Calculated properties

monolayer Sb₂Te₃/Ta₂Se interface by r²SCAN+rVV10 with HSE06 band edges (remark: this method failed a lab check: a barrier's change between two contacts, against spectra) => electron barrier -0.248 eV, hole barrier 0.982 eV
Pt(001) coating on Sr-terminated SrHfO₃(010) by r²SCAN+rVV10 with HSE06 band edges => electron barrier 2.91 eV
Na on Ge(110) by r²SCAN with HSE06 band edges => electron barrier 0.686 eV, hole barrier -0.0334 eV
fcc Co(110)/V₂O₅(001) stack by r²SCAN+rVV10 with HSE06 band edges (remark: this method failed a lab check: a barrier's change between two metals on one substrate) => electron barrier 0.359 eV, hole barrier 2.47 eV
ScSb(100)/cubic ZnS(110) stack by r²SCAN+rVV10 with HSE06 band edges (remark: this method failed a lab check: a barrier's change between two metals on one substrate) => electron barrier 1.27 eV, hole barrier 2.13 eV
monolayer GaTe/PtTe₂ interface by r²SCAN+rVV10 with HSE06 band edges (remark: this method failed a lab check: a barrier's change between two contacts, against spectra) => electron barrier 0.814 eV, hole barrier 1.31 eV
Ce(001) on ThO2(111) (fluorite structure) by r²SCAN+rVV10 with HSE06 band edges => electron barrier 1.36 eV
Ti₃O(0001)/Mg₃Sb₂(101̄1) stack, fit 2 by r²SCAN+rVV10 with HSE06 band edges (remark: this method failed a lab check: a barrier's change between two metals on one substrate) => electron barrier -0.223 eV, hole barrier 0.741 eV